MoO$_8$PbTl$_2$W [R3m, #160] by PBEsol -> calculated energy band gap 3.35 eV